Calculated properties

Formula & Case & Theory & Remark & Initial-state O 1s binding energy relative to the average for oxygen in the defect-free film [eV] & ΔEB(O 1s, initial state) with respect to the same site in the defect-free cell [eV] \\
\hline
amorphous InGaZnO4 (cooled at 3 K/ps) & O atom (bonded to 1 In and 2 Ga; 3.52 Å from the defect) at interstitial H (charge +1; as a hydroxyl; nearest metals Ga at 2.3 Å, In at 2.5 Å, In at 2.8 Å, In at 3.1 Å and Zn at 3.2 Å) & r2SCAN meta-GGA & not checked against measurements; a learned potential made the glass; without the cell's charged background, about 0.2 eV higher per unit of positive charge; with the core hole its sign may differ & -0.06 & 0.14 \\